Within PBEsol, a sheet of ordered In0.75Ga0.25S (remark: doubtful) is found to have an electron affinity (EA) of 4.5 eV.